First-principles data

| Crystal | Case | Functional | Remark | net Ir deposition per ALD cycle at 400 °C [atoms/nm²] |
|---|---|---|---|---|
| thermal ALD of Ir on Ir(111) from IrCl3, then AlH3(N(CH3)3) | doses: 10 Pa for 2 s then 100 Pa for 10 s, with 5 s purges | a mean-field microkinetic model on r2SCAN+rVV10//rev-vdW-DF2 (worse than guessing on published processes) | this model missed its lab check; some by-products' volatility is assumed; unlimited, CVD-like growth from an endless supply of gas, off the film's composition, with solid C favoured; the co-reactant alone keeps depositing its own metal | 58 |